Calculated properties

| formula | space group | system | method | electronic density of states near the Fermi level (within about 0.2 eV) [states/eV per atom] |
|---|---|---|---|---|
| orthorhombic V₂AuS₄ | Imm2 | (110) slab, 15.3 Å slab | GGA-PBEsol | 0.344 |